NbV2S6 (space group Cm); rVV10; formation energy referenced to the R3m phases of NbS2 and VS2: 6.701 meV/atom; Poisson's ratio (Voigt–Reuss–Hill average): 0.277
monoclinic VNb2S6 (space group Cm); DFT (PBEsol) (remark: doubtful: it includes the strain energy of another functional's geometry); formation energy referenced to the R3m phases of NbS2 and VS2: 18.33 meV/atom